DFT results

Within DFT (PBEsol), Ga2In2P2SbAs (Pm, monoclinic) is found to have a modulus of rigidity (Hill average) of 32.51 GPa, a Young's modulus E in the Hill approximation of 83.05 GPa, a highest Gamma-point phonon wavenumber of the calculated cell of 351.9 1/cm, a mixing energy relative to InGaPSb and InGaPAs in the Pmc21 structure of 11.09 meV/atom, a ν_VRH of 0.277 and a Vickers hardness (empirical model) of 4.909 GPa.
Within r2SCAN meta-GGA, WRe2O9 (P4/mmm) is found to have a DOS within ~0.4 eV of EF of 0.152 states/eV per atom.